DFT results

AM05 gives trigonal TiCr<sub>2</sub>SiC<sub>4</sub> (space group P3m1) (remark: doubtful: the average over energy may be far from the value at the Fermi level itself, and can even change the other way) a DOS near E<sub>F</sub> (about ±0.2 eV) of 0.426 states/eV per atom.
vdW-DF-cx gives cubic CuZn<sub>6</sub> (space group Fm-3m) a DOS near E<sub>F</sub> (about ±0.2 eV) of 0.298 states/eV per atom.
DFT (PBEsol) predicts that tetragonal BaHgAsH (space group P4/nmm) (-1.5% biaxial strain in the (001) plane, other dimensions held) has a DOS near E<sub>F</sub> (about ±0.2 eV) of 0.112 states/eV per atom, a strain energy of 3.254 meV per atom and an average in-plane stress (σ<sub>xx</sub> + σ<sub>yy</sub>)/2 (tensile > 0) of -1.779 GPa.
TPSS predicts that rhombohedral AlB (space group R-3m) has a DOS near E<sub>F</sub> (about ±0.2 eV) of 0.193 states/eV per atom and an average band velocity magnitude at E<sub>F</sub> of 13.04 10⁵ m/s.
HISS predicts that trigonal LaSc<sub>2</sub>NO<sub>2</sub> (space group P-3m1) has a DOS near E<sub>F</sub> (about ±0.2 eV) of 0.119 states/eV per atom.
r2SCAN meta-GGA predicts that cubic CrMn<sub>2</sub>Ga (space group Fm-3m) (-1.2% biaxial strain in the (001) plane) (remark: doubtful: the run may have ended in a false, metastable or unconverged electronic or spin state) has a DOS near E<sub>F</sub> (about ±0.2 eV) of 0.843 states/eV per atom, an average band velocity magnitude at E<sub>F</sub> of 3.884 10⁵ m/s, a spin polarization near E<sub>F</sub> of -35.74 %, a largest atomic spin magnetic moment of 3.940 μ_B, a strain energy of -2.404 meV per atom and an average in-plane stress (σ<sub>xx</sub> + σ<sub>yy</sub>)/2 (tensile > 0) of 1.264 GPa.
DFT (PBEsol) gives Sc2AuAg (space group P4/mmm) a DOS near E<sub>F</sub> (about ±0.2 eV) of 0.803 states/eV per atom, an average band velocity magnitude at E<sub>F</sub> of 4.181 10⁵ m/s, a Voigt–Reuss–Hill shear modulus of 38.39 GPa, a polycrystalline Young's modulus (Hill) of 102.5 GPa, an elastic constant C<sub>11</sub> of 140.1 GPa and an elastic constant C<sub>12</sub> of 86.45 GPa.
DFT (PBEsol) gives rhombohedral Co<sub>2</sub>NiIn<sub>2</sub> (space group R3m) a DOS near E<sub>F</sub> (about ±0.2 eV) of 1.175 states/eV per atom, a spin polarization near E<sub>F</sub> of -63.75 % and a largest atomic spin magnetic moment of 1.509 μ_B.
optB88-vdW gives tetragonal HfTi<sub>2</sub>Hg<sub>3</sub> (space group P4/mmm) a DOS near E<sub>F</sub> (about ±0.2 eV) of 0.766 states/eV per atom.
r²SCAN+SOC predicts that tetragonal Mg<sub>2</sub>LaAg<sub>2</sub> (space group I4/mmm) has a DOS near E<sub>F</sub> (about ±0.2 eV) of 0.657 states/eV per atom.
HSE06 hybrid DFT predicts that hexagonal MgRh<sub>5</sub> (space group P-62m) (+1% biaxial strain in the (0001) plane) has a DOS near E<sub>F</sub> (about ±0.2 eV) of 0.606 states/eV per atom, a strain energy of 3.536 meV per atom and an average in-plane stress (σ<sub>xx</sub> + σ<sub>yy</sub>)/2 (tensile > 0) of 4.072 GPa.
HSE06 hybrid DFT predicts that tetragonal LaGa<sub>4</sub> (space group I4/mmm) has a DOS near E<sub>F</sub> (about ±0.2 eV) of 0.304 states/eV per atom, an elastic constant C<sub>11</sub> of 67.44 GPa, an elastic constant C<sub>12</sub> of 83.60 GPa, an elastic constant C<sub>13</sub> of 58.32 GPa, an elastic constant C<sub>33</sub> of 108.9 GPa and an elastic constant C<sub>44</sub> of 49.40 GPa.